Calculated properties

* NiPtCd2Al8 in P2/m, +1.5% biaxial strain in the (001) plane, other dimensions held: PBEsol density of states within about 0.4 eV of the Fermi level 0.319 states/eV per atom, energy relative to the unstrained cell 5.173 meV/atom, mean in-plane stress, positive in tension 3.023 GPa
* TiMoCo4 in P-6m2: PBE density of states within about 0.4 eV of the Fermi level 1.535 states/eV per atom, spin polarisation near the Fermi level -6.47 %, largest spin moment on one atom 1.022 μB
* Co7 Mo3 Nb2 W1 in No. 160: PW91 density of states within about 0.4 eV of the Fermi level 1.161 states/eV per atom, spin polarisation near the Fermi level -7.51 %, largest spin moment on one atom 1.085 μB
* Co1 Ir3 in No. 65: PBE density of states within about 0.4 eV of the Fermi level 1.158 states/eV per atom, largest spin moment on one atom 1.400 μB
* C2 Hf2 Si1 Ta1 in No. 156: rev-vdW-DF2 density of states within about 0.4 eV of the Fermi level 0.321 states/eV per atom
* Hf3W3Al2C4 in P3m1: PBEsol density of states within about 0.4 eV of the Fermi level 0.404 states/eV per atom
* Cr2 Mn1 Sb3 in No. 164: LDA (VWN) density of states within about 0.4 eV of the Fermi level 0.739 states/eV per atom, spin polarisation near the Fermi level 1.07 %, largest spin moment on one atom 2.666 μB
* Ge1 Ru5 Si2 in No. 10, ε_biax = -3% in the (100) plane, all other strains zero: PBE (remark: doubtful: the average over energy may be far from the value at the Fermi level itself, and can even change the other way) density of states within about 0.4 eV of the Fermi level 0.700 states/eV per atom
* NbMo3S4Se4 in P3m1: r2SCAN+rVV10 density of states within about 0.4 eV of the Fermi level 0.196 states/eV per atom
* ordered Ta0.5Nb0.5N in No. 59: PBE density of states within about 0.4 eV of the Fermi level 0.180 states/eV per atom
* Co2 Mg11 in No. 217: LAK (remark: doubtful) density of states within about 0.4 eV of the Fermi level 0.526 states/eV per atom
* gamma-pentatantalum trisilicide, +1% isotropic strain within the (0001) plane: PW91 density of states within about 0.4 eV of the Fermi level 0.655 states/eV per atom